DFT results

Compound, System, Functional, Remark, Thermochemical threshold energy at 0 K [eV]
YCl3⁻ + PH3 channel of dissociative attachment to YCl3(PH3) in the gas phase, -, ωB97M-V//ωB97X-D3(BJ), not checked against measurements, -0.64
BFI + I⁺ + 2e⁻ channel in the electron ionization of gas-phase BFI2, -, ωB97M-V//ωB97X-D3(BJ), not checked against measurements, 13.70
gas-phase ion-pair formation e⁻ + Cu(PMe3) → Cu⁻ + PMe3⁺ + e⁻, -, B2GP-PLYP-D3(BJ)//ωB97X-D3(BJ), not checked against measurements, 7.51
the gas-phase dissociative electron attachment e⁻ + WF4Cl2 → WF3Cl2 + F⁻, -, r²SCAN-D4//ωB97X-D3(BJ), not checked against measurements, 1.47
gas-phase electron-impact dissociative ionization RhCl + e⁻ → Rh⁺ + Cl + 2e⁻, -, PBE0-D3(BJ)//ωB97X-D3(BJ), not checked against measurements; an atom's spin-orbit lowering may be too small, 11.04
gas-phase electron-impact dissociative ionization e + Mg(NH2)2 → Mg(NH2)⁺ + NH2 + 2e, -, ωB97M-V//ωB97X-D3(BJ), not checked against measurements, 10.66
the gas-phase dissociative ionization e⁻ + Ir(acac) → Ir⁺ + acac + 2 e⁻, acac: acetylacetonato, B2GP-PLYP-D3(BJ)//ωB97X-D3(BJ), "not checked against measurements; includes a large, rough spin-orbit shift; a ground state's spin is unsure", 12.18
GeCl(OH) + Cl⁺ + 2e⁻ channel in the electron ionization of gas-phase GeCl2(OH), -, B2GP-PLYP-D3(BJ)//ωB97X-D3(BJ), not checked against measurements, 14.68
gas-phase dissociative ionization e⁻ + SiH(OMe)2 → SiH(OMe) + OCH3⁺ (rearranged) + 2 e⁻, -, ωB97M-V//ωB97X-D3(BJ), not checked against measurements, 10.31
ion-pair production in the gas phase (e + SeF5 → SeF4⁺ + F⁻ + e), -, ωB97M-V//ωB97X-D3(BJ), not checked against measurements, 10.27
the gas-phase dissociative electron attachment e⁻ + NbCl4 → NbCl3 + Cl⁻, -, PBE0-D3(BJ)//ωB97X-D3(BJ), not checked against measurements, 0.60
gas-phase ion-pair formation e⁻ + AlH3(thf) → AlH2(thf)⁺ + H⁻ + e⁻, thf: tetrahydrofuran, CCSD(T)//ωB97X-D3(BJ), not checked against measurements, 7.99
gas-phase electron-impact dissociative ionization e + TeCl(SH) → TeCl⁺ + SH + 2e, -, B2GP-PLYP-D3(BJ)//ωB97X-D3(BJ), not checked against measurements, 10.99
gas-phase dissociative electron attachment e⁻ + SiHMeCl → SiHMe⁻ + Cl, -, r²SCAN-D4//ωB97X-D3(BJ), not checked against measurements, 3.13
AsH2⁻ + CF3 channel of dissociative attachment to AsH2(CF3) in the gas phase, -, B2GP-PLYP-D3(BJ)//ωB97X-D3(BJ), not checked against measurements, 1.51
polar dissociation of an isolated CuCl(PF3) molecule to CuCl⁻ and PF3⁺ by electron impact, -, ωB97M-V//ωB97X-D3(BJ), not checked against measurements, 11.57
gas-phase dissociative ionization e⁻ + TiCpBr3 → TiCpBr2⁺ + Br + 2 e⁻, -, PBE0-D3(BJ)//ωB97X-D3(BJ), not checked against measurements, 10.57
C2H + H⁺ + 2e⁻ channel in the electron ionization of gas-phase C2H2, parent molecule: acetylene, B2GP-PLYP-D3(BJ)//ωB97X-D3(BJ), this method's mean absolute error is over its lab check's limit, 19.32
dissociative attachment process e + GaCl2(NH2) → Cl + GaCl(NH2)⁻ in the gas phase, -, B2GP-PLYP-D3(BJ)//ωB97X-D3(BJ), not checked against measurements, 2.07
the gas-phase dissociative electron attachment e⁻ + AlH2(NH3) → AlH(NH3) + H⁻, -, r²SCAN-D4//ωB97X-D3(BJ), not checked against measurements, 2.06
the gas-phase dissociative electron attachment e⁻ + VCl3(OEt) → VCl2(OEt) + Cl⁻, -, ωB97M-V//ωB97X-D3(BJ), not checked against measurements, -0.61
RuFCl + F⁺ + 2e⁻ channel in the electron ionization of gas-phase RuF2Cl, -, B2GP-PLYP-D3(BJ)//ωB97X-D3(BJ), not checked against measurements, 20.70
gas-phase dissociative electron attachment e⁻ + AlH(OMe)2 → AlH(OMe)⁻ + OCH3, -, CCSD(T)//ωB97X-D3(BJ), not checked against measurements, 3.82
dissociative attachment process e + RhOCl2 → Cl + RhOCl⁻ in the gas phase, -, CCSD(T)//ωB97X-D3(BJ), not checked against measurements; some of this molecule's thresholds have a large triples correction, -0.05